DFT results

Within r2SCAN meta-GGA, an O atom (bonded to 1 In, 1 Ga and 1 Zn; 3.65 Å from the defect) at an O vacancy holding one H (charge -1; as H on metal; the missing O was bonded to 2 In, 1 Ga and 1 Zn; nearest metals Zn at 1.6 Å, Ga at 2.2 Å, In at 2.4 Å, Ga at 3.1 Å and In at 3.3 Å) in amorphous-phase InGaZnO$_4$ (remark: such values missed their lab check; a learned potential made the glass; metals trap two of the electrons, and in HSE06 such forms are almost never as stable as charge +1) is found to have a C_Q(¹⁷O) of 5.20 MHz and a η (EFG) of 0.77.